Relaxed structures from a DFT study of a Si vacancy near the interface of Si3N4 on Si(111)

They can include metastable forms and reference structures, such as a clean host or a free molecule. Learned potentials proposed many of the starting structures, and made any amorphous part.

A periodic cell (H25N83Si171), relaxed in r2SCAN:
279
Lattice="11.5491 0 0 0 13.3358 0 -0.9832 0.6514 26.3475" pbc="T T T"
Si 1.602 3.394 0.497
Si 7.416 6.516 0.454
Si 11.129 6.692 0.481
Si 3.608 6.928 0.579
Si 11.216 0.315 0.73
Si 5.268 3.606 0.708
Si 1.785 10.187 0.664
Si 5.684 10.217 0.714
Si 3.486 0.193 0.778
Si 9.311 10.24 0.929
Si 9.331 3.395 1.001
Si 7.487 0.193 1.146
Si 1.629 5.692 1.185
Si 11.308 9.005 1.266
Si 7.463 8.859 1.393
Si 5.434 5.764 1.536
Si 3.681 9.102 1.461
Si 1.564 12.398 1.492
Si 5.461 12.414 1.55
Si 3.475 2.389 1.575
Si 7.247 2.484 1.61
Si 9.297 5.672 1.603
Si 11.307 2.414 1.717
Si 9.423 12.422 1.808
Si 1.634 5.684 3.668
Si 11.294 9.006 3.723
Si 3.613 9.044 3.816
Si 7.42 8.982 3.799
Si 3.528 2.386 3.918
Si 7.355 2.418 3.95
Si 5.48 5.743 3.899
Si 9.289 5.708 3.943
Si 1.601 12.386 3.861
Si 5.461 12.409 3.893
Si 11.267 2.38 4.023
Si 9.397 12.387 4.088
Si 1.663 7.896 4.532
Si 3.533 4.616 4.636
Si 11.259 4.632 4.635
Si 9.362 7.944 4.632
Si 7.392 11.246 4.614
Si 3.545 11.261 4.602
Si 1.632 1.249 4.728
Si 5.455 1.287 4.716
Si 5.498 7.949 4.688
Si 11.301 11.2 4.69
Si 9.296 1.301 4.758
Si 7.358 4.609 4.764
Si 1.656 7.887 6.923
Si 3.557 11.252 6.942
Si 3.536 4.587 7.022
Si 11.202 4.609 6.99
Si 5.48 7.943 7.042
Si 9.329 7.925 6.997
Si 11.278 11.25 7.03
Si 7.377 11.271 6.992
Si 1.628 1.258 7.064
Si 5.471 1.277 7.066
Si 9.293 1.272 7.108
Si 7.342 4.578 7.128
Si 1.657 10.117 7.703
Si 9.312 10.158 7.729
Si 1.567 3.514 7.761
Si -0.28 6.815 7.757
Si 3.566 6.793 7.805
Si 7.388 6.819 7.822
Si 5.461 10.175 7.811
Si 3.563 13.452 7.754
Si 11.246 13.495 7.839
Si 9.288 3.484 7.891
Si 7.362 13.482 7.887
Si 5.411 3.459 7.97
Si 1.652 10.109 10.02
Si 1.49 3.526 10.097
Si -0.281 6.791 10.106
Si 9.309 10.155 10.055
Si 3.553 13.417 10.069
Si 3.59 6.749 10.175
Si 7.361 6.795 10.174
Si 5.455 10.181 10.178
Si -0.284 13.523 10.208
Si 9.228 3.452 10.273
Si 7.357 13.482 10.286
Si 5.358 3.391 10.412
Si -0.29 9.042 10.718
Si 3.531 8.988 10.844
Si 1.658 12.312 10.837
Si 3.255 2.246 10.882
Si 9.314 5.716 10.888
Si 7.398 9.043 10.867
Si 9.336 12.353 10.887
Si 1.635 5.717 10.981
Si -0.36 2.435 11.09
Si 5.489 5.655 11.129
Si 5.41 12.374 11.103
Si 7.348 2.327 11.248
Si -0.18 9.108 13.004
Si 2.357 1.69 13.053
Si 9.401 5.84 13.203
Si 3.514 9.034 13.158
Si 7.398 9.093 13.191
Si 9.424 12.337 13.206
Si 1.841 12.575 13.161
Si 1.863 5.666 13.358
Si -0.006 2.567 13.513
Si 5.361 12.434 13.542
Si 5.595 5.632 13.564
Si 7.467 2.339 13.743
N 3.831 2.374 13.817
Si 9.423 8.109 13.881
Si -0.08 11.342 13.866
Si 5.439 8.036 14.03
Si 7.431 11.313 14.012
Si 3.732 4.185 14.14
Si 1.608 7.997 14.078
Si -0.196 5.036 14.192
Si 3.441 11.125 14.164
Si 9.689 1.056 14.287
Si 5.204 1.374 14.406
Si 7.677 4.688 14.35
H 7.59 11.104 15.485
N 9.73 8.246 15.603
N 5.396 8.656 15.649
N 0.201 11.214 15.602
N 3.425 3.947 15.782
N -0.511 5.876 15.813
N 1.094 8.417 15.795
N 3.046 10.464 15.81
H 2.057 1.588 15.899
N 9.944 13.582 15.862
H 9.428 9.136 15.992
N 4.7 1.23 16.125
N 8.084 4.89 16.058
H 6.14 8.299 16.246
Si 3.289 2.278 16.341
Si -0.377 7.621 16.316
Si 1.377 10.109 16.311
H 7.936 2.065 16.415
H -0.369 3.146 16.559
Si 9.726 5.042 16.629
Si 4.339 9.582 16.638
N 7.006 2.366 16.679
Si -0.472 12.411 16.655
N 10.231 3.392 16.809
N 7.109 13.057 17.242
Si 8.86 13.308 17.194
Si 5.949 1.19 17.35
Si 7.068 4.012 17.251
Si 3.974 4.432 17.336
N 5.587 4.648 17.531
H 3.237 7.667 17.53
H 8.231 7.86 17.536
H 3.569 12.459 17.594
H 1.96 5.474 17.735
N 5.271 10.59 17.669
N 9.774 11.9 17.673
N 0.774 13.058 17.677
N 3.678 8.538 17.816
H 0.754 0.713 17.876
N 3.207 2.899 17.938
N 1.021 10.429 18.014
Si 6.658 11.541 18.018
N 2.903 5.571 18.093
N -0.66 8.167 18.053
N 9.635 5.819 18.165
Si 9.659 2.752 18.282
N 9.375 1.079 18.395
Si 9.322 7.444 18.408
N 7.895 10.389 18.522
N 3.279 12.173 18.525
N 8.173 3.639 18.616
Si 1.614 11.959 18.704
H 10.222 5.413 18.885
N 5.143 1.465 19.017
Si 0.131 9.359 19.04
H 0.196 3.523 19.133
Si 9.297 11.225 19.143
Si 4.51 11.172 19.181
Si 4.463 8.393 19.319
N -0.585 2.943 19.413
N 6.159 8.133 19.363
H 7.345 1.083 19.536
Si 3.761 2.566 19.476
N 5.936 12.103 19.465
Si 7.376 9.278 19.668
Si 3.081 5.598 19.793
Si 8.711 0.69 19.923
H 1.661 1.678 19.944
N 8.509 7.796 19.994
N 10.382 10.163 20.014
Si 7.801 4.197 20.16
N 3.735 7.142 20.18
Si 5.611 13.614 20.161
N 4.065 4.173 20.297
N 6.616 5.434 20.285
N 4.174 9.836 20.276
N 8.64 12.352 20.301
N 1.224 9.027 20.357
N 1.54 11.985 20.441
N 2.447 1.98 20.514
Si 6.856 7.033 20.467
N 1.534 6.138 20.568
H 9.11 7.9 20.82
N 9.29 4.544 20.935
Si 2.224 7.712 20.854
Si 10.394 3.191 20.99
N 9.191 1.842 21.133
N 6.788 3.255 21.227
Si 5.52 4.43 21.226
N 7.228 9.96 21.207
N 4.402 12.972 21.259
Si 1.39 10.514 21.377
N 6.6 0.667 21.565
Si 2.8 12.528 21.618
Si 7.77 11.575 21.707
N 0.342 3.934 21.792
Si 10.242 10.117 21.79
Si 0.67 5.595 21.929
Si 7.633 1.98 21.965
Si 3.795 9.667 22.045
N 6.552 7.377 22.139
Si 2.084 1.961 22.221
N 2.771 10.956 22.343
N 2.748 8.281 22.399
Si 9.431 5.054 22.528
N -0.837 6.225 22.537
Si 6.631 8.999 22.544
N 0.178 10.453 22.524
N 9.148 11.192 22.596
Si 5.516 13.154 22.568
N 9.629 8.72 22.766
N 2.444 13.68 22.778
N 5.194 5.009 22.869
N 6.559 11.91 23.009
H 2.609 5.495 23.133
N 5.107 9.567 23.071
N 0.604 1.925 23.191
N 3.342 2.704 23.254
N 8.057 5.523 23.323
N 1.691 5.902 23.311
N 9.957 3.635 23.414
Si 6.462 6.136 23.387
Si 0.103 3.53 23.492
N 7.828 1.918 23.663
Si 10.491 7.495 23.667
Si 1.987 7.564 23.793
Si 8.928 9.952 23.794
Si 3.315 1.084 24.036
Si 4.4 3.869 24.001
N 4.982 13.924 24.009
N 0.435 8.226 24.149
N 7.314 9.555 24.082
Si 5.969 10.674 24.075
Si 0.215 9.967 24.184
Si 6.372 1.548 24.557
Si 9.129 2.686 24.59
Si 0.592 1.712 24.9
N 5.62 3.008 24.866
N 10.195 10.202 24.909
Si 8.35 5.717 25.006
H 3.922 7.977 24.991
H 2.063 11.194 24.992
N 9.678 6.89 25.14
N 0.637 3.491 25.166
H 6.303 3.684 25.206
N 6.726 6.468 25.151
N 2.974 7.67 25.188
H 4.961 12.272 25.224
H 3.333 5.553 25.326
N 1.157 10.846 25.278
H 10.158 11.133 25.309
N 2.17 0.998 25.386
N 10.352 1.474 25.351
N 3.868 4.696 25.394
N 5.072 11.268 25.379
N 8.534 4.05 25.599
H 7.674 13.343 25.602
H 8.137 11.283 25.84
N 7.081 0.786 25.863

A periodic cell (H25N83Si171, charge -4), relaxed in r2SCAN:
279
Lattice="11.5491 0 0 0 13.3358 0 -0.9832 0.6514 26.3475" pbc="T T T"
Si 1.58 3.394 0.515
Si 7.377 6.519 0.471
Si 11.109 6.702 0.509
Si 3.578 6.932 0.594
Si 5.248 3.61 0.725
Si 1.769 10.197 0.694
Si 5.672 10.206 0.731
Si 3.486 0.202 0.779
Si 11.213 0.331 0.752
Si 9.311 3.375 1.022
Si 9.307 10.247 0.969
Si 7.467 0.19 1.169
Si 1.611 5.689 1.205
Si 11.306 9.003 1.311
Si 7.461 8.852 1.407
Si 3.671 9.111 1.482
Si 1.571 12.416 1.514
Si 3.46 2.392 1.592
Si 7.232 2.478 1.635
Si 9.276 5.657 1.602
Si 5.408 5.766 1.555
Si 5.45 12.407 1.57
Si 11.303 2.42 1.745
Si 9.426 12.441 1.813
Si 1.643 5.676 3.7
Si 11.302 9.016 3.748
Si 7.421 8.984 3.812
Si 3.532 2.392 3.943
Si 5.473 5.745 3.927
Si 3.613 9.076 3.852
Si 1.616 12.414 3.895
Si 5.458 12.419 3.918
Si 7.347 2.422 3.978
Si 9.316 5.693 3.971
Si 11.287 2.385 4.063
Si 9.399 12.398 4.097
Si 1.677 7.893 4.538
Si 9.38 7.945 4.622
Si 7.401 11.245 4.609
Si 3.544 4.613 4.683
Si 11.301 4.62 4.708
Si 5.501 7.955 4.691
Si 11.316 11.216 4.687
Si 3.555 11.293 4.666
Si 1.659 1.265 4.794
Si 5.454 1.29 4.761
Si 9.307 1.31 4.763
Si 7.365 4.609 4.782
Si 1.686 7.896 6.929
Si 9.358 7.931 6.987
Si 5.494 7.954 7.046
Si -0.245 11.274 7.029
Si 3.577 11.337 7.029
Si 7.396 11.283 6.988
Si 5.466 1.294 7.128
Si 9.316 1.284 7.113
Si -0.242 4.583 7.096
Si 3.569 4.569 7.089
Si 1.685 1.282 7.155
Si 7.352 4.576 7.155
Si 1.686 10.131 7.697
Si 9.339 10.171 7.71
Si -0.249 6.825 7.76
Si 3.59 6.794 7.819
Si 7.417 6.83 7.801
Si 5.481 10.188 7.808
Si 9.328 3.5 7.883
Si -0.275 13.518 7.851
Si 7.382 13.495 7.889
Si 1.676 3.487 8.011
Si 3.593 13.52 7.994
Si 5.435 3.462 8.075
Si 1.682 10.158 10.011
Si 9.338 10.197 10.035
Si -0.25 6.833 10.104
Si 7.411 6.834 10.146
Si 9.298 3.47 10.249
Si 3.619 6.772 10.191
Si 5.486 10.211 10.169
Si -0.252 13.556 10.22
Si 7.366 13.494 10.287
Si 3.595 0.363 10.383
Si 1.729 3.488 10.446
Si 5.37 3.426 10.574
Si -0.267 9.086 10.701
Si 3.557 9.02 10.823
Si 7.436 9.072 10.829
Si 1.722 12.37 10.799
Si 9.351 5.734 10.867
Si 9.359 12.388 10.879
Si 1.646 5.776 11.021
Si -0.311 2.471 11.102
Si 5.561 5.725 11.125
Si 5.423 12.378 11.122
Si 7.409 2.36 11.208
Si 3.43 2.545 12.004
Si -0.265 9.088 12.989
Si 3.492 9.059 13.14
Si 7.422 9.071 13.147
Si 1.674 12.419 13.112
Si 9.377 5.79 13.19
Si 9.387 12.354 13.203
Si 1.81 5.827 13.398
Si -0.238 2.558 13.512
Si 5.597 5.74 13.545
Si 1.823 1.411 13.614
Si 5.452 12.337 13.551
Si 7.512 2.277 13.656
Si 3.666 4.372 13.838
Si 9.386 8.033 13.858
Si -0.192 11.26 13.859
Si 5.45 8.09 13.992
Si 7.47 11.227 14.024
Si 1.542 8.071 14.061
Si 3.417 11.152 14.138
Si 5.313 1.261 14.207
Si -0.214 5.032 14.183
Si 9.6 1.083 14.285
Si 7.639 4.645 14.318
N 2.16 1.349 15.357
N 3.563 3.792 15.495
H 7.679 11.011 15.494
N 9.692 8.223 15.588
N 5.407 8.741 15.609
N 0.149 11.214 15.605
H 2.064 0.401 15.706
H 7.138 2.12 15.775
N -0.524 5.878 15.824
N 1.055 8.442 15.803
N 3.011 10.488 15.809
H 9.406 9.135 15.934
N 9.907 13.601 15.864
N 4.848 1.161 16.032
N 8.09 4.829 16.032
Si 3.431 2.171 16.13
H 6.183 8.435 16.192
Si -0.406 7.62 16.297
Si 1.339 10.123 16.301
H -0.327 3.16 16.619
Si 9.72 5.022 16.615
Si 4.317 9.608 16.602
Si -0.525 12.424 16.636
N 7.196 2.243 16.79
N 10.264 3.397 16.842
Si 3.993 4.341 17.115
Si 7.094 3.936 17.224
Si 8.821 13.365 17.191
Si 5.984 1.132 17.325
N 7.103 13.002 17.266
N 5.59 4.572 17.426
H 3.233 7.667 17.462
H 8.196 7.864 17.536
H 1.972 5.462 17.569
H 3.563 12.442 17.597
N 3.24 2.81 17.743
N 5.25 10.578 17.676
N 9.745 11.926 17.681
N 0.764 13.041 17.651
H 0.829 0.707 17.77
N 3.673 8.531 17.766
N 2.915 5.476 17.942
N 10.854 8.164 18.048
N 1 10.419 18.017
Si 6.648 11.511 18.026
N 9.588 5.809 18.154
Si 9.629 2.733 18.273
N 9.39 1.06 18.436
Si 9.294 7.434 18.391
N 7.887 10.369 18.529
N 3.26 12.165 18.526
N 8.15 3.626 18.634
Si 1.59 11.944 18.689
H 10.153 5.391 18.885
N 5.135 1.431 18.976
Si 0.101 9.349 19.032
Si 9.281 11.231 19.136
H 0.156 3.517 19.153
Si 4.493 11.158 19.179
Si 3.744 2.542 19.336
Si 4.448 8.38 19.27
N -0.629 2.944 19.43
N 6.143 8.123 19.357
H 7.331 1.063 19.536
N 5.923 12.074 19.479
Si 3.066 5.558 19.657
Si 7.367 9.258 19.67
Si 8.698 0.68 19.936
H 1.671 1.572 19.905
N 8.488 7.776 19.991
N 10.364 10.163 20.014
N 3.699 7.106 20.08
Si 5.59 13.599 20.147
N 4.048 4.148 20.194
Si 7.773 4.192 20.165
N 6.577 5.423 20.259
N 1.198 8.998 20.349
N 4.147 9.807 20.253
N 8.616 12.34 20.313
N 2.435 1.985 20.436
N 1.518 11.964 20.43
N 1.518 6.097 20.502
Si 6.831 7.017 20.461
Si 2.213 7.67 20.807
H 9.091 7.876 20.815
Si 10.355 3.184 21.004
N 9.253 4.543 20.954
N 9.157 1.834 21.152
N 6.755 3.251 21.226
Si 5.472 4.412 21.189
N 7.213 9.939 21.208
N 4.378 12.947 21.243
Si 1.367 10.489 21.365
N 6.561 0.67 21.558
Si 2.777 12.507 21.604
Si 7.749 11.555 21.706
N 0.321 3.92 21.785
Si 10.223 10.108 21.791
Si 0.658 5.579 21.891
Si 7.597 1.976 21.973
Si 3.78 9.641 22.021
N 6.533 7.358 22.132
Si 2.066 1.973 22.17
N 2.753 10.929 22.326
N 2.759 8.238 22.354
Si 9.407 5.049 22.549
N 10.705 6.209 22.537
Si 6.612 8.98 22.543
N 0.161 10.447 22.52
N 9.126 11.177 22.598
Si 5.487 13.145 22.557
N 2.418 13.686 22.734
N 5.157 5.001 22.839
N 9.615 8.707 22.757
N 6.533 11.9 22.997
H 2.622 5.508 23.055
N 5.088 9.559 23.054
N 0.597 1.927 23.182
N 3.321 2.706 23.213
N 1.699 5.895 23.256
N 9.936 3.618 23.411
N 8.042 5.522 23.354
Si 6.441 6.118 23.394
Si 0.086 3.526 23.494
N 7.803 1.902 23.669
Si 10.484 7.485 23.668
Si 1.987 7.55 23.77
Si 8.911 9.933 23.795
Si 3.28 1.086 24.01
Si 4.371 3.865 23.989
N 4.946 13.92 23.985
N 0.439 8.219 24.113
N 7.292 9.544 24.073
Si 5.944 10.664 24.073
Si 0.205 9.958 24.189
Si 6.341 1.533 24.559
Si 9.109 2.677 24.606
N 5.593 3 24.838
Si 0.577 1.712 24.9
N 10.18 10.168 24.897
H 3.92 7.894 25.008
H 2.052 11.166 25.022
Si 8.329 5.728 25.058
N 9.671 6.904 25.141
N 0.619 3.494 25.165
H 6.262 3.668 25.216
N 6.687 6.47 25.151
N 2.945 7.667 25.183
H 4.96 12.261 25.242
H 3.264 5.507 25.331
N 1.13 10.845 25.289
N 2.16 1.002 25.371
N 10.34 1.47 25.352
N 3.844 4.679 25.388
H 10.132 11.057 25.378
N 5.045 11.252 25.375
N 8.516 4.035 25.611
H 7.652 13.341 25.622
N 7.018 0.755 25.866
H 8.135 11.265 25.865

A periodic cell (H25N83Si171, charge -3, net moment 1 μB), relaxed in r2SCAN:
279
Lattice="11.5491 0 0 0 13.3358 0 -0.9832 0.6514 26.3475" pbc="T T T"
Si 1.591 3.39 0.508
Si 7.395 6.508 0.469
Si 11.117 6.688 0.499
Si 3.59 6.928 0.583
Si 11.218 0.323 0.745
Si 5.255 3.602 0.716
Si 1.774 10.188 0.684
Si 5.678 10.209 0.725
Si 3.487 0.195 0.773
Si 9.322 3.38 1.02
Si 9.31 10.241 0.955
Si 7.475 0.189 1.16
Si 1.621 5.686 1.205
Si 11.308 8.997 1.301
Si 7.463 8.851 1.404
Si 3.676 9.107 1.478
Si 1.572 12.407 1.511
Si 3.467 2.386 1.59
Si 7.239 2.477 1.633
Si 9.29 5.656 1.618
Si 5.416 5.759 1.55
Si 5.455 12.408 1.567
Si 11.311 2.416 1.743
Si 9.427 12.432 1.811
Si 1.65 5.677 3.702
Si 11.307 9.012 3.745
Si 7.426 8.981 3.811
Si 3.619 9.072 3.848
Si 3.536 2.388 3.943
Si 5.479 5.74 3.924
Si 1.62 12.409 3.894
Si 5.462 12.419 3.917
Si 7.351 2.419 3.979
Si 9.321 5.69 3.984
Si 11.292 2.381 4.06
Si 9.404 12.395 4.094
Si 1.681 7.895 4.544
Si 9.38 7.943 4.63
Si 7.403 11.247 4.614
Si 3.546 4.608 4.69
Si 11.307 4.617 4.715
Si 5.504 7.952 4.694
Si 11.317 11.214 4.693
Si 3.557 11.29 4.668
Si 1.661 1.261 4.8
Si 5.456 1.289 4.768
Si 9.309 1.307 4.768
Si 7.367 4.608 4.79
Si 1.685 7.897 6.935
Si 9.358 7.931 6.994
Si 5.494 7.954 7.049
Si -0.247 11.273 7.034
Si 3.576 11.335 7.031
Si 7.394 11.284 6.992
Si 5.462 1.293 7.136
Si 9.315 1.283 7.118
Si -0.24 4.58 7.104
Si 3.567 4.57 7.097
Si 1.686 1.28 7.161
Si 7.351 4.576 7.164
Si 1.683 10.133 7.705
Si 9.336 10.173 7.716
Si -0.25 6.824 7.767
Si 3.589 6.796 7.828
Si 7.415 6.831 7.809
Si 5.478 10.188 7.813
Si 9.326 3.5 7.89
Si -0.277 13.519 7.858
Si 7.379 13.497 7.897
Si 1.676 3.485 8.024
Si 3.591 13.515 8.002
Si 5.431 3.462 8.087
Si 1.677 10.16 10.019
Si 9.334 10.202 10.041
Si -0.253 6.835 10.11
Si 3.615 6.776 10.199
Si 7.407 6.838 10.153
Si 5.483 10.212 10.175
Si -0.255 13.558 10.227
Si 9.299 3.472 10.255
Si 7.362 13.497 10.294
Si 3.591 0.364 10.387
Si 1.737 3.484 10.461
Si 5.367 3.431 10.587
Si -0.273 9.089 10.705
Si 3.552 9.024 10.83
Si 7.433 9.076 10.835
Si 1.718 12.373 10.804
Si 9.347 5.737 10.871
Si 9.354 12.392 10.885
Si 1.642 5.776 11.025
Si -0.31 2.474 11.107
Si 5.556 5.731 11.132
Si 5.417 12.38 11.125
Si 7.407 2.364 11.212
Si 3.44 2.554 12.048
Si -0.271 9.092 12.992
Si 3.486 9.064 13.145
Si 1.668 12.425 13.116
Si 9.371 5.796 13.193
Si 7.416 9.079 13.152
Si 9.381 12.358 13.208
Si 1.804 5.832 13.399
Si -0.248 2.565 13.516
Si 1.81 1.415 13.625
Si 5.592 5.747 13.551
Si 5.443 12.341 13.553
Si 7.508 2.285 13.657
Si 3.66 4.383 13.847
Si 9.379 8.039 13.861
Si -0.197 11.264 13.863
Si 5.444 8.097 13.996
Si 7.463 11.235 14.028
Si 1.537 8.076 14.064
Si 3.411 11.158 14.143
Si 5.31 1.267 14.202
Si -0.22 5.037 14.183
Si 9.594 1.087 14.289
Si 7.634 4.652 14.32
N 2.15 1.354 15.364
N 3.558 3.796 15.496
H 7.671 11.016 15.498
N 9.688 8.227 15.589
N 5.404 8.747 15.61
N 0.146 11.218 15.606
H 2.039 0.412 15.725
H 7.133 2.123 15.77
N -0.529 5.88 15.82
N 1.05 8.445 15.803
N 3.007 10.492 15.81
H 9.4 9.137 15.939
N 9.902 13.602 15.863
N 4.843 1.171 16.023
N 8.085 4.834 16.031
Si 3.423 2.176 16.134
H 6.18 8.44 16.193
Si -0.41 7.623 16.297
Si 1.335 10.126 16.303
H -0.329 3.164 16.613
Si 9.716 5.024 16.613
Si 4.313 9.611 16.605
Si -0.529 12.426 16.639
N 7.193 2.243 16.785
N 10.259 3.397 16.829
Si 3.991 4.344 17.117
Si 7.091 3.937 17.222
Si 8.814 13.363 17.189
Si 5.98 1.134 17.32
N 7.096 13.003 17.262
N 5.588 4.574 17.424
H 3.229 7.668 17.462
H 8.193 7.859 17.535
H 1.97 5.463 17.57
H 3.56 12.442 17.599
N 3.238 2.812 17.745
N 5.246 10.579 17.678
N 9.74 11.926 17.679
N 0.76 13.044 17.653
H 0.807 0.709 17.79
N 3.668 8.532 17.767
N 2.914 5.479 17.941
N 10.852 8.163 18.047
N 0.997 10.42 18.018
Si 6.645 11.511 18.026
N 9.59 5.807 18.153
Si 9.626 2.731 18.261
N 9.387 1.059 18.431
Si 9.292 7.432 18.39
N 7.885 10.369 18.528
N 3.258 12.166 18.528
N 8.149 3.625 18.628
Si 1.587 11.946 18.691
H 10.174 5.398 18.874
N 5.134 1.43 18.972
Si 0.1 9.348 19.031
H 0.159 3.515 19.132
Si 9.279 11.229 19.135
Si 4.491 11.16 19.181
Si 3.744 2.541 19.335
Si 4.447 8.38 19.269
N -0.624 2.94 19.411
N 6.141 8.124 19.356
H 7.331 1.061 19.538
N 5.923 12.074 19.481
Si 3.067 5.559 19.655
Si 7.366 9.259 19.669
Si 8.7 0.678 19.934
H 1.668 1.578 19.904
N 8.486 7.775 19.99
N 10.362 10.16 20.014
N 3.7 7.106 20.081
Si 5.592 13.6 20.146
N 4.048 4.147 20.193
Si 7.775 4.193 20.158
N 6.579 5.423 20.256
N 1.198 8.997 20.347
N 4.146 9.807 20.255
N 8.617 12.339 20.314
N 2.436 1.982 20.436
N 1.517 11.964 20.432
N 1.518 6.097 20.497
Si 6.83 7.017 20.457
Si 2.213 7.67 20.803
H 9.09 7.874 20.813
N 9.258 4.538 20.944
Si 10.362 3.181 20.983
N 9.163 1.834 21.148
N 6.758 3.252 21.221
Si 5.474 4.411 21.183
N 7.214 9.937 21.209
N 4.379 12.948 21.244
Si 1.367 10.488 21.363
N 6.561 0.674 21.559
Si 2.778 12.505 21.603
Si 7.752 11.553 21.704
N 0.32 3.917 21.777
Si 10.223 10.104 21.788
Si 0.658 5.576 21.882
Si 7.602 1.977 21.966
Si 3.78 9.64 22.02
N 6.531 7.358 22.131
Si 2.07 1.969 22.168
N 2.752 10.928 22.327
N 2.756 8.236 22.353
Si 9.414 5.044 22.536
N 10.706 6.207 22.528
Si 6.611 8.979 22.541
N 0.162 10.439 22.52
N 9.128 11.172 22.599
Si 5.49 13.144 22.555
N 2.42 13.683 22.736
N 5.16 4.997 22.837
N 9.615 8.701 22.759
H 2.619 5.5 23.05
N 6.536 11.901 22.997
N 5.087 9.557 23.056
N 0.601 1.929 23.18
N 3.325 2.702 23.213
N 8.043 5.514 23.337
N 1.696 5.887 23.252
N 9.943 3.628 23.419
Si 6.442 6.114 23.384
Si 0.092 3.529 23.488
N 7.808 1.909 23.664
Si 10.485 7.478 23.662
Si 1.986 7.544 23.764
Si 8.912 9.929 23.794
Si 3.285 1.084 24.007
Si 4.375 3.862 23.985
N 4.951 13.917 23.99
N 0.437 8.21 24.119
N 7.292 9.542 24.075
Si 5.947 10.664 24.069
Si 0.205 9.95 24.185
Si 6.346 1.534 24.553
Si 9.114 2.679 24.599
N 5.594 2.998 24.841
Si 0.583 1.715 24.895
N 10.181 10.165 24.9
Si 8.334 5.714 25.03
H 3.92 7.902 24.991
H 2.051 11.164 25.009
N 9.673 6.887 25.139
N 0.627 3.494 25.162
H 6.267 3.67 25.21
N 6.701 6.457 25.151
N 2.951 7.66 25.176
H 4.953 12.261 25.231
H 3.277 5.512 25.327
N 1.134 10.836 25.284
N 2.162 1 25.37
N 10.345 1.473 25.352
N 3.848 4.678 25.386
H 10.138 11.066 25.358
N 5.053 11.255 25.375
N 8.519 4.037 25.61
H 7.659 13.344 25.612
N 7.037 0.766 25.862
H 8.14 11.265 25.856
